First-principles data

| Formula | System | Theory | Remark | Intrinsic-atomic-orbital (IAO) charge of Zr (ground state) [e] |
|---|---|---|---|---|
| a-Hf<sub>0.5</sub>Zr<sub>0.5</sub>O<sub>2</sub>-coated a-SiO<sub>2</sub> | Zr atom (bonded to 6 O at 1.92 to 2.25 Å; 2.2 Å from the defect's centre; 4.7 Å into the amorphous Hf0.5Zr0.5O2 from the other interface) at an O vacancy (charge +2; 5.6 Å into the amorphous Hf0.5Zr0.5O2 from the interface) in a stack | HSE06 | one small model of the interface; includes a wider rearrangement of the stack | 1.64 |